Calculated properties

| Compound | Symmetry | Case | Functional | Voronoi spin population of the atom [electrons] |
|---|---|---|---|---|
| diamond cubic elemental silicon | #227 | Al_Si–N_Si complex, charge -1, spin 1/2, about Cs symmetry, nucleus: Si with 4 Si at 2.35 to 2.36 Å, 5.84 Å from the atom with the most spin, mean of 2 alike | r2SCAN on HSE06 geometries | 0.019 |